DFT results

When CoPdNi4Si12 (Cmmm, No. 65) is calculated with GGA-PBEsol, the V/N is 13.3 Å³ per atom.